dissociative electron capture by gaseous TeHBr to give TeH⁻ and atomic bromine
functional: CCSD(T)//ωB97X-D3(BJ)
remark: not checked against measurements
thermodynamic threshold (T = 0 K): -0.02 eV

otherwise H-covered Si(001)-2×1, reaction SiH3Cl(g) → SiH3* + Cl* (dissociative adsorption; SiH3 goes to the Ge atom and Cl to the Si atom) at the two atoms of one dimer (bare Si and bare Ge), 2.36 nm² cell
functional: RPBE//r²SCAN+rVV10
remark: not checked against measurements
binding energy before reaction (negative if bound): 0.07 eV
energy of the product relative to the separated reactants: -1.45 eV

NO on O-precovered Mo(110) (10.7 O/nm²), in-plane cell area 1.12 nm²
functional: r²SCAN+rVV10//rev-vdW-DF2
remark: the same calculation in rev-vdW-DF2 missed its lab check on clean surfaces; the layer rearranges into a higher form than its reference, and a lower one may exist; the layer has a lower arrangement that the search missed
adsorption energy E_ads (negative = bound): -3.25 eV
coverage-induced change in adsorption energy from the clean surface (positive if weaker): 0.71 eV

reaction Al(acac)(CH3)* → Al(CH3)* + acac* on Ru(10-15), acac: acetylacetonate
functional: optB88-vdW//rev-vdW-DF2
remark: the same calculation in rev-vdW-DF2 missed its lab check; the saddle is mainly another motion than the bond's breaking
barrier height from the adsorbed reactant to the transition state: 0.97 eV

amorphous phase of In-Ga-Zn-O with 5:1:6 cation stoichiometry, In atom (bonded to 6 O at 2.14 to 2.32 Å), quenched structure 4, no defects
functional: HSE06 on r²SCAN geometries
remark: such values missed their lab check, which had only other elements; a learned potential made the glass
¹¹⁵In quadrupolar coupling constant C_Q: -182 MHz

pseudomorphic W on Al(111), 2 monolayers
functional: r²SCAN+rVV10
work function: 5.14 eV
minimum first-layer–substrate Al distance: 2.77 Å
top-layer spin magnetic moment per atom (Hirshfeld, absolute value): 0.00 Bohr magnetons
top-layer d-band centroid relative to the Fermi energy: 0.20 eV

amorphous In-Ga-Zn oxide (In:Ga:Zn = 3:2:1), O atom (bonded to 1 In and 2 Ga; 3.94 Å from the defect) at an O vacancy (charge 0; the missing O was bonded to 2 In and 2 Ga; nearest metals In at 2.1 Å, In at 2.1 Å, Ga at 2.1 Å, Ga at 2.4 Å and In at 3.5 Å)
functional: r2SCAN
remark: not checked against measurements; a learned potential made the glass; with the core hole its sign may differ
initial-state O 1s binding energy relative to the average for oxygen in the defect-free film: -0.02 eV
O 1s binding energy shift in the initial-state approximation, relative to the same atom without the defect: 0.13 eV

asymmetric 43.2° grain boundary (5 -8 4)/(-10 -2 1) (Σ35) in fluorite PtAl2
functional: PBEsol + Landauer transport
remark: the same calculation in r2SCAN missed its lab check on pure metals' clean boundaries; may depend on the cell's size
areal resistance: 0.843 fΩ m²
mean probability of electron backscattering into the (5 -8 4) grain for incidence from that grain: 43.4 %
mean probability of electron backscattering into the (-10 -2 1) grain for incidence from that grain: 44.1 %
area-normalized Landauer conductance: 0.5187 ×10¹⁵ S/m²